* Ac2 Mg1 O4 (I4/mmm, tetragonal), neutral vacant Mg site (Vac_Mg), supercell size: 35 atoms, reference: pure elements: PBEsol energy of formation 8.0 eV
* In1 Sn5 Y8 (I-4, tetragonal), neutral vacant Sn site (Vac_Sn) (site 2 of 2), supercell size: 28 atoms, reference: pure elements: PET-OMAD-S (machine-learned potential) energy of formation 2.7 eV
* ordered In0.5Al0.5P (Cm, monoclinic), neutral P on the In site (P_In) (site 1 of 3), supercell size: 36 atoms, reference: pure elements: r²SCAN+D3(BJ) (remark: doubtful: it includes the strain energy of another functional's geometry) energy of formation 2.5 eV
* Mn3 Ti1 (P3m1, trigonal), neutral Mn on the Ti site (Mn_Ti) (next to 12 Mn and 4 Ti), supercell of 36 atoms, under manganese-rich conditions: vdW-DF2 (remark: doubtful: it includes the strain energy of another functional's geometry) energy of formation 0.0 eV
* InAl2N3 (R3), neutral N vacancy (site 4 of 4), 24-atom cell, from the pure elements: LDA (remark: doubtful: it includes the strain energy of another functional's geometry) energy of formation 6.1 eV
* Al1 As3 B2 (P3m1, trigonal), neutral vacant Al site (Vac_Al), supercell size: 54 atoms, reference: pure elements: TPSS (remark: doubtful: it includes the strain energy of another functional's geometry) energy of formation 0.5 eV
* Co3 Mo4 (Cmmm, orthorhombic), neutral Co on the Mo site (Co_Mo) (14-fold site), supercell of 28 atoms, under cobalt-rich conditions: PBEsol energy of formation 0.4 eV
* Ca3 S8 Sc3 Zn1 (R-3m, rhombohedral), neutral S self-interstitial (S_i), supercell size: 60 atoms, reference: pure elements: r²SCAN-L (remark: doubtful: it includes the strain energy of another functional's geometry) energy of formation 1.1 eV
* ordered Hf0.25Zr0.75Bi (Pmmn, orthorhombic), neutral Zr on the Hf site (Zr_Hf), supercell size: 32 atoms, reference: pure elements: vdW-DF-C09 (remark: doubtful: it includes the strain energy of another functional's geometry) energy of formation -0.4 eV
* TaNb2P3 (Cm), neutral Nb-on-Ta antisite (site 2 of 2), 48-atom cell, from the pure elements: HSE06 (remark: doubtful: it includes the strain energy of another functional's geometry) energy of formation -0.2 eV
* Hf4NbN4 (I4/m), neutral H interstitial, 36-atom cell, from the pure elements: PET-MAD-S 1.6 (machine-learned potential) energy of formation -0.3 eV
* BaPt2InSn (P-1), neutral C interstitial, 30-atom cell, from the pure elements: PBEsol energy of formation 2.2 eV
* Co4 In1 Se8 (F-43m, cubic), neutral In on the Co site (In_Co), supercell size: 26 atoms, reference: pure elements: rMS-RPBEl (remark: doubtful: it includes the strain energy of another functional's geometry) energy of formation 0.5 eV
* In1 Pd1 Pt1 Y1 (P63mc, hexagonal), neutral Pd self-interstitial (Pd_i), supercell size: 32 atoms, reference: pure elements: PET-MAD-S 1.6 (machine-learned potential) energy of formation -0.2 eV
* Ca1 Ge2 Pd1 Pt1 (I-4m2, tetragonal), neutral vacant Ca site (Vac_Ca), supercell size: 25 atoms, reference: pure elements: PBEsol energy of formation 3.4 eV
* MgHgSe2 (Pmn21), neutral Se vacancy (next to 3 Hg and 1 Mg), 32-atom cell, from the pure elements: MACE-MPA-0 (machine-learned potential) energy of formation 1.7 eV